Calculated properties

DFT-r2SCAN run on Be2SnGeP4 (space group I-4) finished: elastic shear modulus = 61.6 GPa, Young's modulus = 149 GPa, negative ratio of transverse to axial strain = 0.21, density = 3.70 g/cm³, K = 84.3 GPa, universal anisotropy index A^U = 0.29